First-principles data

Task: estimate the PBEsol on r²SCAN+rVV10 geometries result for Sr₃Ti₂O₇ in the Ruddlesden-Popper structure ((001) film at +3% biaxial strain, space group Cmc21, the ideal Ruddlesden-Popper cell's axes a ≤ b) (remark: not checked against measurements).
Answer: mean Born effective charge of O along a -2.78 e, mean Born effective charge of O along b -2.78 e and mean Born effective charge of O along c -2.82 e

Q: What does PBEsol on r²SCAN+rVV10 geometries give for a rutile TiO₂ supercell (8 formula units) containing 1 oxygen vacancy and 2 Y substituting for Ti (lowest arrangement found, (001) film at -2% biaxial strain, space group Imm2, the ideal rutile cell's axes a ≤ b) (remark: not checked against measurements)?
A: The mean Born effective charge of O along a is -2.62 e, the mean Born effective charge of O along b is -2.62 e and the mean Born effective charge of O along c is -2.98 e.

Task: estimate the PBEsol on r²SCAN+rVV10 geometries result for Ca-doped anatase TiO₂ with 1 Ca substituting for Ti and 1 oxygen vacancy per 8 formula units (lowest arrangement found, stress-free, space group Cm, the ideal anatase cell's axes a ≤ b) (remark: not checked against measurements; the anatase cell is probably only metastable).
Answer: mean Born effective charge of O along a -3.09 e, mean Born effective charge of O along b -2.63 e and mean Born effective charge of O along c -2.74 e

Q: What does PBEsol on r²SCAN+rVV10 geometries give for a rutile TiO₂ supercell (8 formula units) containing 1 oxygen vacancy and 2 Al substituting for Ti (lowest arrangement found, (101) film clamped to the lattice of IrO2, space group P1, the ideal rutile cell's axes) (remark: not checked against measurements)?
A: The mean Born effective charge of O along a is -2.58 e, the mean Born effective charge of O along b is -2.50 e and the mean Born effective charge of O along c is -3.02 e.

Q: What does PBEsol on r²SCAN+rVV10 geometries give for (Y, Cl) co-doped rutile TiO₂ with 1 Y replacing Ti and 1 Cl replacing O in 8 formula units (lowest arrangement found, stress-free, space group Cm, the ideal rutile cell's axes a ≤ b) (remark: not checked against measurements; its symmetry isn't settled)?
A: The mean Born effective charge of O along a is -2.73 e, the mean Born effective charge of O along b is -2.74 e, the mean Born effective charge of O along c is -3.20 e, the mean Born effective charge of Cl along a is -1.34 e, the mean Born effective charge of Cl along b is -1.34 e and the mean Born effective charge of Cl along c is -1.59 e.

Task: estimate the PBEsol on r²SCAN+rVV10 geometries result for rutile TiO2 with 2 Pb for Ti and 2 O vacancies in 8 formula units (lowest arrangement found, stress-free, space group Cm, the ideal rutile cell's axes a ≤ b) (remark: not checked against measurements; the rutile cell is probably only metastable; the rutile cell is partly reconstructed).
Answer: mean Born effective charge of O along a -3.00 e, mean Born effective charge of O along b -3.00 e and mean Born effective charge of O along c -2.82 e

Q: What does PBEsol on r²SCAN+rVV10 geometries give for rutile-structured TiO₂ with 2 lanthanum substituted for titanium and 2 interstitially incorporated lithium per 8 formula units (lowest arrangement found, stress-free, space group Ima2, the ideal rutile cell's axes a ≤ b) (remark: not checked against measurements)?
A: The mean Born effective charge of O along a is -2.54 e, the mean Born effective charge of O along b is -2.54 e, the mean Born effective charge of O along c is -2.65 e, the mean Born effective charge of Li along a is 1.13 e, the mean Born effective charge of Li along b is 1.13 e and the mean Born effective charge of Li along c is 1.01 e.

Q: What does PBEsol on r²SCAN+rVV10 geometries give for TiO₂:Ta (anatase, 4 Ta in place of Ti plus 1 vacant Ti site per 16 f.u.) (lowest arrangement found, stress-free, space group P-4m2, the ideal anatase cell's axes a ≤ b) (remark: not checked against measurements)?
A: The mean Born effective charge of O along a is -3.13 e, the mean Born effective charge of O along b is -3.13 e and the mean Born effective charge of O along c is -2.72 e.